DFT results

formula  space group  system  functional  remark  result
monoclinic hafnium oxide  P21/c  Ca_Hf-V_O associate, charge 0, on the O site with 3 Hf at 2.04 to 2.14 Å, atom: Hf with 6 O at 2.02 to 2.15 Å, 2.3 Å from the defect  r2SCAN ΔSCF  such values missed their lab check, which had only other elements; the frozen core may make Hf's shifts 10 to 20% too large  change in hafnium 4f binding energy from its perfect-crystal value 0.27 eV; initial-state term of ΔEB(Hf 4f) (defective minus perfect crystal) 0.25 eV; final-state contribution to the Hf 4f core-level shift relative to the perfect crystal 0.02 eV
monoclinic HfO2(001) on amorphous SiO2  -  Hf atom (bonded to 6 O at 2.07 to 2.53 Å and 1 Hf at 3.24 Å; 1.7 Å from the defect's centre; 1.4 Å into the monoclinic HfO2 from the interface) at an O vacancy (charge 0; 0.7 Å into the monoclinic HfO2 from the interface) in a stack  PBEsol ΔSCF on HSE06 geometries  atoms' shifts narrowly missed their lab check; one small model of the interface; the frozen core made Hf's shifts 21% too large in test molecules  XPS binding-energy shift of Hf 4f from the same atom's defect-free value -0.37 eV; initial-state Hf 4f binding energy shift relative to the same atom in the defect-free structure 0.05 eV; final-state contribution to the Hf 4f core-level shift relative to the same atom without the defect -0.42 eV
all-amorphous HfO2-on-Al2O3 stack  -  Hf atom (bonded to 6 O at 1.95 to 2.29 Å; 2.4 Å from the defect's centre; 3.5 Å into the amorphous HfO2 from the interface) at an O vacancy (charge +2; 5.1 Å into the amorphous HfO2 from the interface) in a stack  r2SCAN ΔSCF on HSE06 geometries  atoms' shifts narrowly missed their lab check; one small model of the interface; includes a wider rearrangement of the stack; the frozen core made Hf's shifts 21% too large in test molecules  ΔBE(Hf 4f) vs. the interior mean of defect-free amorphous HfO2 0.45 eV
HfO2/SiO2 on Si(001)  -  Hf atom (bonded to 7 O at 2.07 to 2.30 Å; 4.0 Å into the amorphous HfO2 from the SiO2/HfO2 interface nearest the channel's upper face) in a stack  HSE06 ΔSCF  atoms' shifts narrowly missed their lab check; one small model of the interface; a final state kept from drawing electrons into an empty level; the frozen core made Hf's shifts 21% too large in test molecules  EB − ⟨EB⟩ for Hf 4f (average taken inside the amorphous HfO2) 0.06 eV
ordered Hf0.5Zr0.5O2  Pc  F_O-La_Zr associate, polar orthorhombic phase, Hf and Zr in alternate (001) planes, charge 0, on the O site with 2 Zr at 2.04 to 2.16 Å and 1 Hf at 2.13 Å, atom: Hf with 6 O at 2.04 to 2.29 Å and 1 F at 2.11 Å, 2.1 Å from the defect  HSE06 ΔSCF on r2SCAN geometries  such values missed their lab check, which had only other elements; the frozen core may make Hf's shifts 10 to 20% too large  change in hafnium 4f binding energy from its perfect-crystal value 0.16 eV
amorphous HfO2 on amorphous In3GaZn2O8  -  Hf atom (bonded to 6 O at 2.00 to 2.33 Å; 2.2 Å from the defect's centre; at the interface) at an O vacancy (charge +2; 0.1 Å into the amorphous HfO2 from the interface) in a stack  r2SCAN ΔSCF on HSE06 geometries  atoms' shifts narrowly missed their lab check; one small model of the interface; includes a wider rearrangement of the stack; atoms move off their sites; the frozen core made Hf's shifts 21% too large in test molecules  ΔBE(Hf 4f) vs. the interior mean of defect-free amorphous HfO2 0.28 eV